Calculated properties

C1 N2 Ti1 Zr2 [P3m1, trigonal] was studied in r²SCAN, where its density of states within about 0.4 eV of the Fermi level equals 0.321 states/eV per atom.
Within mTASK, the (101̄0) facet of Al1 As6 In5 [P31m, trigonal] (6.4 Å thin film) is found to have an ionization energy of 5.33 eV.
Strontium substituting for barium in tetragonal BaTiO₃ (1 out of 8) was studied in HISS+SOC, where its calculated widest gap near the Fermi level equals 4.115 eV and its calculated gap between filled and empty levels equals 4.115 eV. Experiment gives undoped BaTiO3 (tetragonal, P4mm) a band gap of 3.3 eV.
The (101) facet of Ca3 La4 [I4/mmm, tetragonal] (11.1 Å thin film) was studied in HSE06 (remark: doubtful: it includes the strain energy of another functional's geometry), where its surface energy equals 0.67 J/m2.
Within MACE-MPA-0+D3(BJ) (machine-learned potential), a neutral Cd-on-Hg antisite in CdHgZn2Se4 [P1] (32-atom cell, from the pure elements) is found to have a formation energy of -0.80 eV.
The (101̄0) facet of Ag1 Co2 [P3̄m1, trigonal] (6.8 Å thin film) was studied in HSE06 (remark: doubtful: the cells may be in different spin or electronic states, so their differences needn't come from the stated change), where its work function equals 4.36 eV.
Ti3MoCo2 [P4/mmm] was studied in MACE-MPA-0 (machine-learned potential), where its bulk modulus equals 165 GPa.
Neutral interstitial hydrogen in Ba4 La1 Mg5 [P4/mmm, tetragonal] (40-atom supercell, elemental reference states) was studied in r²SCAN, where its formation energy equals -0.56 eV.
A neutral Y vacancy (next to 1 Bi, 7 Mg and 6 Y) in Mg5Y6Bi [Immm] (24-atom cell) was studied in r²SCAN, where its largest shift of a host atom equals 0.476 Å.
The (010) surface of CsVO3 [Pbcm] (18.2 Å film) was studied in r²SCAN, where its mean distance to the nearest neighbour equals 1.973 Å, its distance between the film's outermost nuclei equals 17.15 Å and its shortest distance between two atoms equals 1.635 Å.
The (0001) facet of Bi1 Ga3 [P6₃/mmc, hexagonal] (9.2 Å thin film) was studied in LDA (remark: doubtful), where its density of states within about 0.2 eV of the Fermi level equals 0.403 states/eV per atom.
Lu substituting for Rh in A15 Cr3Rh [Pm-3n] (25% Lu) was studied in PBEsol, where its density of states within about 0.4 eV of the Fermi level equals 1.207 states/eV per atom.
Neutral calcium on the magnesium site in Ca3 Cu2 Mg2 P4 [P3̄m1, trigonal] (33-atom supercell, elemental reference states) was studied in SevenNet-0 (machine-learned potential), where its formation energy equals 0.04 eV.
Within r2SCAN+rVV10, iron substituting for zinc (site 3 of 4) in S1 Se5 Zn6 [Pmm2, orthorhombic] (1 out of 24) is found to have a net spin moment of the cell of 4 μB and a largest spin moment on one atom of 3.429 μB.
A (010) surface slab of Ir5 Mn1 (thickness ~11 Å, Pt replacing the outermost Ir atoms) was studied in PBEsol, where its work function equals 5.38 eV.
The (010) facet of Bi1 Se4 Tl5 [C2/m, monoclinic] (8.6 Å thin film) was studied in r²SCAN, where its electron affinity equals 3.48 eV.
Within HSE06, a neutral hydrogen vacancy (site 2 of 2) in H2 Hf1 Se1 [R3m, rhombohedral] (calculated in a cell of 32 atoms) is found to have a calculated gap between filled and empty levels of 0.000 eV.
Within PBEsol, SrInGaO4 [Imma] is found to have a mean electronic relative permittivity of 4.220 and a long-wavelength refractive index (mean over directions) of 2.054.
Gold substituting for gallium in hexagonal GaTe [P6₃/mmc, hexagonal] (1 out of 16) was studied in LDA, where its calculated gap between filled and empty levels equals 0.000 eV.
Within r²SCAN, the (010) surface of PdCrO4 [Cmmm] (9.5 Å film) is found to have a work function of 6.53 eV.
Within HSE06, nickel substituting for copper in Au5 Bi1 Cu1 [P4/mmm, tetragonal] (1 out of 4) is found to have a substitution energy of 0.71 eV.
Within rVV10, C2 In1 Nb4 P1 [P6̄m2, hexagonal] is found to have a density of states within about 0.4 eV of the Fermi level of 0.434 states/eV per atom.
Within LDA, In4GaB3Sb8 [P3m1] is found to have an energy of mixing from InBSb2 and InGaSb2 in the P3m1 structure of 0.452 meV/atom.
Phosphorus substituting for tantalum in Mn2 O7 Ta2 [C2/m, monoclinic] (1 out of 6) was studied in r2SCAN+rVV10 (remark: not the ground state), where its substitution energy equals 1.77 eV.
Within OFR2, a (010) surface slab of As1 Ga2 P1 (~14 Å thick ({11-20} of the parent hexagonal lattice)) is found to have an ionization energy of 4.88 eV.
A neutral nitrogen vacancy (next to 6 Hf) in C5 Hf6 N2 Ti1 [Cm, monoclinic] (42-atom supercell, elemental reference states) was studied in r2SCAN+SOC (remark: doubtful: it includes the strain energy of another functional's geometry), where its formation energy equals 3.55 eV.
Within r²SCAN, Te substituting for Sb (next to 1 Mo, 1 P and 2 W) in WMoP2Sb2 [Cm] (25% Te) is found to have a density of states within about 0.4 eV of the Fermi level of 0.337 states/eV per atom.
Within MACE-MPA-0 (machine-learned potential), silicon substituting for phosphorus in B4 Ga1 P4 Sb1 [I4̄, tetragonal] (1 out of 16) is found to have a substitution energy of 0.68 eV.
The (112̄0) facet of C4 Cr1 Nb2 Zr1 [R3m, rhombohedral] (4.7 Å thin film) was studied in PBEsol, where its surface energy equals 3.20 J/m2.
The (112̄0) facet of As1 In4 P3 [P3m1, trigonal] (4.2 Å thin film) was studied in HISS, where its calculated smallest direct gap equals 2.860 eV.
The (11-20) surface of anti-CdCl2-type Cs2O [R-3m] (8.3 Å film) was studied in r²SCAN, where its ionization energy equals 2.00 eV.
Within r²SCAN, Cd2SPo [I-42d] is found to have a lattice constant a of 6.347 Å and a lattice constant c of 12.43 Å.